First-principles data

Formula, Space group, Theory, ΔEf [eV per atom]
TiTaO4, P-4m2, DFT (LDA), -3.14